Calculated properties

| Compound | Case | Theory | Remark | Segregation energy from its most stable site in bulk CuAl2 (negative if bound) [eV] |
|---|---|---|---|---|
| C_i at the asymmetric 31° (-5 -3 4)/(-3 2 1) GB in θ-CuAl2 | MLFF-screened site, rank 1 out of 95 counting from the most stable, areal solute concentration 0.91 atoms/nm² | RPBE | not checked against measurements | -0.71 |